1. Zr2Sn [I4/mcm], (101) surface, 10.9 Å film: v2-sregTM calculated bandgap 0.0 eV